Computed values

near-interface oxygen vacancy in the HfO<sub>2</sub>/In-terminated InP(001) stack, 2.1 Å into the amorphous HfO2 from interface 1, the upper cation-terminated (001) face of InP against HfO2, at a site bonded to 3 Hf / TASK (remark: one site in one model; one charge is only metastable; includes a wider rearrangement of the stack; not converged with the cell's size; a lower structure may be missing; the same calculation in HSE06 missed its lab check) / ε(+2/+1) − E<sub>VBM</sub>, InP 4.19 eV
an In vacancy near the interface of Al2O3 on In-terminated InP(001), 3.5 Å into the InP from interface 1, the upper cation-terminated (001) face of InP against Al2O3, at a site bonded to 4 P / r²SCAN (remark: one site in one model; one charge is only metastable; the defect moves or rebonds away from this site; the same calculation in HSE06 missed its lab check) / ε(+1/0) − E<sub>VBM</sub>, InP 1.07 eV / ε(0/-3) − E<sub>VBM</sub>, InP 1.15 eV